DFT results

With r2SCAN+rVV10, we obtain for the ligand transfer F* + NbCl5 → Cl* + NbFCl4, which hands Cl to a top Al atom (originally bonded to 6 F) on 6-fold site of α-AlF3(01-12) (A = 1.92 nm² per surface cell) a length of the new Cl-Al bond in the product of 2.14 Å.